Simulation summary

InS, sheet, +0.8% uniaxial strain in its plane, at right angles to a shortest lattice vector by DFT-LDA → electron affinity 4.70 eV
tin monoxide, free-standing 2D crystal, +1% uniaxial strain along the shortest lattice vector by GGA-PBEsol → electron affinity 2.53 eV